Calculations on Nb2RhNiCu2Al2 [P-4m2, #115] with PET-OMat-S (machine-learned potential) yield a second-order elastic constant C44 of 70.57 GPa, a polycrystalline Poisson's ratio ν (Hill average) of 0.388, a longitudinal sound velocity v_l (polycrystalline) of 5.438 km/s, a transverse acoustic velocity v_T in polycrystalline form of 2.329 km/s and an elastic Debye temperature θ_D of 322.7 K.